DFT results

Formula; Method; Remark; Lowest hopping diffusion barrier [eV]
isolated Co adatom on a pseudomorphic Re monolayer on Ru(0001); RPBE; "not checked against measurements; the added element's arrangement is assumed"; 0.277